TaB2 (P6/mmm), Pt migration by the interstitial mechanism / r2SCAN meta-GGA / Pt magnetic moment in the lowest-energy configuration 0 μB / defect relaxation volume in the ground state 26.8 Å³ / minimum Pt-B distance in the ground state 2.01 Å